formula & space group & method & result \\
\hline
AlIrPtZn & P4mm & r²SCAN & width of the hyperbolic region 0.00 eV; average interband ε₂ between 800 and 2500 nm 33 \\
LiLa2NbO6 & P21/c & r²SCAN shifted to the HSE06 gap & threshold energy for direct absorption of 1 per micrometer 5.21 eV; theoretical excess of the optical onset over the energy gap 0.13 eV; threshold energy for direct absorption of 10 per micrometer 5.40 eV; direct optical absorption coefficient α at λ = 589 nm 0.00 per μm; limiting efficiency of a 0.5-micrometre-thick solar cell based on the direct absorption spectrum 0.0 % \\
AlCaGa2 & Pnma & r²SCAN & imaginary part of the interband dielectric function at 0.5 eV 22; imaginary part of the interband dielectric function at 0.75 eV 17; imaginary part of the interband dielectric function at 1 eV 21; imaginary part of the interband dielectric function at 1.25 eV 26; imaginary part of the interband dielectric function at 1.5 eV 22; imaginary part of the interband dielectric function at 2 eV 23 \\
h-terbium indate & - & r²SCAN & bulk elastic modulus 160 GPa \\
ZrTiCuIn & P4mm & r²SCAN & net magnetic moment μ 0.00 μB per atom \\
Br4PuTl & C2/m & r²SCAN+rVV10 & net magnetic moment μ 0.83 μB per atom \\
GdKMnTe3 & Cmcm & r²SCAN+rVV10 & energy offset ΔE to the next same-spin valence band 0.00 eV \\
BaGe2O7Zr & C2 & r²SCAN & effective hole mass 12° away from the [101] direction 1.6 m0; effective mass of holes in the b direction 2.8 m0; effective hole mass 11° away from the [10−1] direction 9.6 m0 \\
I2MoO & C2/m & HSE & theoretical band-gap energy 0.00 eV \\
Mo5Ti & Cmmm & r²SCAN & width of the hyperbolic region 0.00 eV; average interband ε₂ between 800 and 2500 nm 43 \\
CuSe7SnY3 & P63 & r²SCAN & electron band mass 0.55 m0 \\
MgNi2O4 & P-1 & r²SCAN+U & zz component of the Mg electric-field-gradient tensor in its principal axis system 0.75 ×10²¹ V/m²; electric field gradient asymmetry η at the magnesium nucleus 0.54; magnitude of e²qQ/h at the Mg site 3.62 MHz; maximum magnesium nuclear quadrupole resonance (NQR) frequency 1.03 MHz \\
GaSnZn & I4mm & r²SCAN & average partial charge on zinc by Bader partitioning 0.03 e; average partial charge on gallium by Bader partitioning -0.03 e; average partial charge on tin by Bader partitioning 0.00 e \\
FeGe2Y & Pnma & r²SCAN & mean Bader atomic volume of yttrium 15.6 Å3; mean Bader atomic volume of iron 14.2 Å3; mean Bader atomic volume of germanium 21.3 Å3 \\
Hf3TiPt4 & Pm & r²SCAN & E_f -1.14 eV/atom \\
As3Sn3Y10 & P-62m & r²SCAN & DOS(E_F) (with SOC) 0.57 per eV per atom \\